{"formula": "reaction Si3H8* → SiH3SiH2* + SiH3* on Si-terminated IrSi(011) (axes b < a < c)", "xc": "rev-vdW-DF2", "remark": "not checked against measurements; an adsorbate has partly split", "reaction energy (each species adsorbed separately) [eV]": -3.02}
{"formula": "bare NiSi(010), in the setting Pnma, whose b is the shortest axis", "case": "I atom (bonded to Si and Ni of the surface; one of 2 alike) of reacted SiI4 (split into I2Si (on Ni and Si) and 2 × I (on Ni and Si)), coverage 0.89 per nm²", "xc": "r²SCAN ΔSCF on r²SCAN+rVV10 geometries", "remark": "its lab check passed, but had no case like this; the thin slab distorts; the surface is metastable, as it has a lower form; other products may be lower", "core-level I 3d5/2 binding energy (from the Fermi level, calibrated to one measured line) [eV]": 619.49}
{"formula": "C-covered TiN(100) surface with N/Ti termination (atomic C adlayer)", "case": "surface cell area 1.07 nm²", "xc": "rev-vdW-DF2", "remark": "the surface itself rearranges; at best metastable in rev-vdW-DF2", "work function (7.5 per nm²) [eV]": 5.08, "mean Bader charge per adsorbate (7.5 per nm²) [e]": -0.33}
{"formula": "the gas-phase dissociative ionization e⁻ + Te(tBu) → Te + tBu⁺ + 2 e⁻", "xc": "PBE0-D3(BJ)//ωB97X-D3(BJ)", "remark": "not checked against measurements", "thermochemical threshold energy at 0 K [eV]": 8.69}
{"formula": "gas-phase cleavage of the parent ion TeOF4⁺ into the fragment ion TeF4⁺ and atomic O", "xc": "ωB97M-V//ωB97X-D3(BJ)", "remark": "not checked against measurements; unsure, as CCSD(T) disagrees", "dissociation energy at 0 K [eV]": 1.94}
{"formula": "otherwise H-passivated (110) surface of Si", "case": "gain peak (mostly the Si-H stretch of SiH bonded to three Si) in the infrared difference spectrum (after less before, reacting groups only, field normal to the surface, 20 cm-1 line width) of the step SiHCl3(g) → SiCl3* + H* (at two bonded surface atoms (bare Si and bare Si)), cell area 1.3 nm²", "xc": "r²SCAN+rVV10", "remark": "not checked against measurements; this method's intensities are noisy on Si and Ge, and weak ones by twofold or more; the product may have lower forms", "infrared intensity gained (per cell, as that of one line of the same height) [km/mol]": 11}
{"formula": "gas-phase dissociation SnEtCl3 → SnCl3 + C2H5", "xc": "PBE0-D3(BJ)//ωB97X-D3(BJ)", "remark": "not checked against measurements", "bond dissociation energy at 0 K [eV]": 2.65}
{"formula": "a-Al2O3 (7.2 OH/nm²)", "case": "surface Al atom (bonded to 4 O, and to F of the adsorbate; 2.4 Å below the adsorbate-free surface's top heavy atom) beside intact adsorbed MoF6, surface concentration Γ = 0.90 nm⁻²", "xc": "HSE06 ΔSCF on r²SCAN+rVV10 geometries", "remark": "its lab check passed, but had no case like this; one small patch, and a learned potential made the glass; the surface is metastable, as it has a lower form; includes a rearrangement of the slab; its calibration, in a metal, may not carry over; at best metastable, as a reacted form is lower; a bond of the surface opens", "core-level Al 2p3/2 binding energy (from the vacuum level of the adsorbate-free surface, calibrated to one measured line) [eV]": 80.20}